Calculated properties

Q: What does PW91 give for GeSi2N4 (I-42d) (remark: doubtful: it includes the strain energy of another functional's geometry)?
A: The formation energy per atom is -0.7 eV per atom.

Q: What does DFT-r2SCAN give for Sb substituting for Ge (site 1 of 2) in HfSnGe2O8 (I-4) (1 in 8)?
A: The total spin magnetic moment of the cell is 0.926 μB and the maximum local spin moment is 0.246 μB.

Task: estimate the DFT (LDA) result for the (001) surface of manganese nickel germanide (MnNi2Ge2) (Cmcm) (film 4.8 angstroms in thickness) (remark: doubtful).
Answer: work function φ 5.2 eV

Task: estimate the MACE-MPA-0 (machine-learned potential) result for a neutral O vacancy in CdO (F-43m) (32-atom cell, O-rich).
Answer: energy of formation 2.6 eV

Task: estimate the DFT-PBEsol result for Se substituting for Te in Cs2TeI6 (Fm-3m) (1 in 4).
Answer: substitution energy E_sub 0.8 eV

Task: estimate the MACE-MPA-0 (machine-learned potential) result for Al2Ga4As3P3 (P1).
Answer: formation energy per atom -0.4 eV per atom

Q: What does DFT-r2SCAN give for a neutral Re interstitial in MoRe3S4Te4 (R3m) (48-atom cell)?
A: The electronic density of states near the Fermi level (within about 0.4 eV) is 0.194 states/eV per atom.

Q: What does r2SCAN+SOC give for the (11-20) surface of scandium tantalum carbide (ScTaC2) (R-3m) (film 4.8 angstroms in thickness) (remark: doubtful: it includes the strain energy of another functional's geometry)?
A: The surface energy σ is 3.6 J/m².

Task: estimate the WC result for the Ta3CN2 (010) surface (Amm2) (film 9.0 angstroms in thickness).
Answer: electronic density of states near the Fermi level (within about 0.2 eV) 0.520 states/eV per atom

As measured, bulk Y2C (R-3m) has a band gap of 0 eV (metallic, no gap).
Q: What does DFT (LDA) give for the (11-20) surface of Y2C electride (R-3m) (5.3 Å film)?
A: The theoretical energy gap is 0.0 eV.

Q: What does HSE06@PBE give for the (001) surface of bismuth gallium oxide (BiGaO3) (C2/m) (film 13.8 angstroms in thickness)?
A: The theoretical smallest direct gap is 3.238 eV.

Q: What does HSE06+D3(BJ) give for Rb2SnO2 (P212121)?
A: The theoretical energy gap is 3.0 eV.

Q: What does DFT-PBEsol give for the (100) surface of lanthanum nickel germanide (LaNi2Ge2) (I4/mmm) (film 8.3 angstroms in thickness)?
A: The surface energy σ is 1.4 J/m².

Task: estimate the revPBE result for Bi at the Sn position in zirconium tin selenide (ZrSnSe4) (P-3m1) (1 in every 4 substituted) (remark: doubtful: the moment doesn't fit the electron count, so bands are partly filled on this k-mesh).
Answer: total spin magnetic moment of the cell 0.556 μB and maximum local spin moment 0.051 μB

When SiO2 (amorphous) is measured, the ionisation energy is 9.4 eV.
Q: What does RPBE+D3 give for the (0001) surface of low quartz (silicon(IV) oxide) (film 9.1 angstroms in thickness)?
A: The ionisation energy is 8.2 eV.

Q: What does HSE06@PBE give for a neutral Si vacancy in tetragonal SiS2 (I-42d) (24-atom cell)?
A: The theoretical max. energy gap near E_F is 3.105 eV and the theoretical HOMO-LUMO gap is 3.105 eV.